Simulation summary

| Compound | Space group | Case | Functional | Remark | Surface energy γ [J m⁻²] |
|---|---|---|---|---|---|
| HfZrAg | P4/mmm | (110) surface, 9.0 Å film | MACE-MPA-0 (machine-learned potential) | - | 1.6 |
| (1 1 0)-oriented TiNb$_4$Mo$_5$ surface | P4/mmm | 6.8 Å thick film | r2SCAN | - | 2.7 |
| Zn3STe2 | Imm2 | (100) surface, 12.4 Å film | Stillinger-Weber (force field) | - | 0.8 |
| (11-20)-oriented Co$_2$PdNi$_4$ surface | R-3m | 5.0 Å thick film | MACE-MPA-0 (machine-learned potential) | - | 2.2 |
| NaAlSe2 | I4/mcm | (100) surface, 3.8 Å film | HSE06 | - | 0.1 |
| (0 0 1)-oriented Ca$_2$RhF$_8$ surface | C2/m | 4.2 Å thick film | PBEsol | - | 0.3 |
| (10-11)-oriented KCaBr$_3$ surface | R-3 | 12.5 Å thick film | TM | doubtful: it includes the strain energy of another functional's geometry | 0.3 |
| Pd8InAl2 | C2/m | (100) surface, 19.3 Å film | mBEEF | doubtful: it includes the strain energy of another functional's geometry | 1.6 |
| (1 0 1)-oriented Sr$_2$Cu surface | I4/mcm | 12.9 Å thick film | HSEsol | doubtful: it includes the strain energy of another functional's geometry | 0.4 |
| CeRuSn | C2/m | (010) surface, 7.1 Å film | PBEsol | - | 1.3 |
| (10-10)-oriented MgSn$_5$ surface | P-62m | 4.9 Å thick film | MACE-MPA-0 (machine-learned potential) | - | 0.3 |
| (1 0 0)-oriented AuCu$_2$NiSn$_2$ surface | C2/m | 19.5 Å thick film | r²SCAN+rVV10 | - | 1.1 |
| (1 0 0)-oriented CuAl2-type Ta$_2$Ni surface | - | 6.2 Å thick film | mBEEF | doubtful: it includes the strain energy of another functional's geometry | 2.8 |
| (0 1 0)-oriented Sr$_2$ZnGa$_2$ surface | C2/m | 7.1 Å thick film | HSE06 | doubtful: it includes the strain energy of another functional's geometry | 0.8 |
| SrMg4Ga2 | Cmmm | (100) surface, 4.5 Å film | PET-OMAD-S (machine-learned potential) | - | 0.8 |
| (1 0 0)-oriented YAsO surface | Imm2 | 9.8 Å thick film | SG4 | doubtful: it includes the strain energy of another functional's geometry | 1.0 |